Simulation summary

Q: What does hybrid DFT (HSE06) give for phosphorus replacing arsenic (9-fold site) in As4CaRh6 in P-6m2 (substituted fraction x = 1/12)?
A: The substitutional energy is -0.6 eV.

Q: What does HSEsol give for a two-dimensional crystal of SSe3SnTa in Pm (N = 4 layers)?
A: The theoretical energy gap is 0.0 eV.

Task: estimate the DFT (r2SCAN) result for the (010) surface of HfNb2Sn in P21/m (3.6 Å film).
Answer: D(E) averaged from about 0.2 eV below to about 0.2 eV above EF 0.972 states/eV per atom

Task: estimate the DFT (PBEsol) result for As2Fe4Sc in P42/mnm.
Answer: D(E) averaged from about 0.4 eV below to about 0.4 eV above EF 0.999 states/eV per atom, spin polarisation of the electronic states near the Fermi level 3.14 % and largest atomic spin magnetic moment 1.048 Bohr magnetons

Q: What does optB88-vdW give for a neutral Al-on-Ti antisite (next to 6 Al, 4 Pd and 4 Ti) in Ti3Pd2Al2 in R-3m (28-atom cell)?
A: The D(E) averaged from about 0.4 eV below to about 0.4 eV above EF is 0.866 states/eV per atom, the spin polarisation of the electronic states near the Fermi level is 5.00 %, the total spin moment per cell is 6.455 Bohr magnetons and the largest atomic spin magnetic moment is 1.190 Bohr magnetons.

Task: estimate the r2SCAN+D3(BJ) result for S4Se2Sn3 in Cm.
Answer: theoretical energy gap 1.1 eV

Q: What does DFT (r2SCAN) give for selenium replacing nitrogen (site 1 of 4) in Hf6N7Ti in R-3m (doped with 14.3% selenium)?
A: The a is 3.224 angstrom, the cell parameter along the c axis is 57.60 angstrom, the mean dopant–neighbour distance over the 6 closest atoms is 2.706 angstrom and the relative change in volume per atom is 9.109 %.

Task: estimate the hybrid DFT (HSE06) result for tin replacing phosphorus in Au2BaP4 in Fddd (substituted fraction x = 1/16) (remark: doubtful: it includes the strain energy of another functional's geometry).
Answer: substitutional energy 1.3 eV

Q: What does DFT (PBEsol) give for tin replacing phosphorus in As2CsMg4P in P4/mmm (substituted fraction x = 1/4)?
A: The theoretical maximum gap around the Fermi energy is 0.733 eV and the theoretical E_LUMO − E_HOMO is 0.000 eV.

Task: estimate the PET-OMAD-S (machine-learned potential) result for P8SiSn3Zn4 in C2.
Answer: bulk elastic modulus 74 GPa

Task: estimate the hybrid DFT (HSE06) result for the (1 0 1) facet of Cr2Rh3Zn in P4/mmm (film thickness 5.7 Å).
Answer: magnetic moment 1.2 μB per atom

Task: estimate the hybrid DFT (HSE06) result for the (0 1 0) facet of Co2Sc2Si in C2/c (film thickness 10.0 Å).
Answer: theoretical energy gap 0.0 eV

Task: estimate the DFT (r2SCAN) result for a neutral Ag vacancy (site 4 of 5) in Au5Ag7 in Pmm2 (36-atom cell, Ag-rich).
Answer: energy of formation 0.8 eV

Task: estimate the DFT (r2SCAN) result for O12Se3W in C2.
Answer: ΔEf -0.7 eV/atom

Q: What does SevenNet-0 (machine-learned potential) give for AsBaO8PSe in Cm?
A: The ΔEf is -1.7 eV/atom.

Q: What does HSE03 give for LaYIn6 in P-6m2?
A: The D(E) averaged from about 0.4 eV below to about 0.4 eV above EF is 0.334 states/eV per atom.